r²SCAN predicts that Al1 Ge1 Zr4(101) surface (I422, No. 97) has an E_surf of 1.89 J/m^2.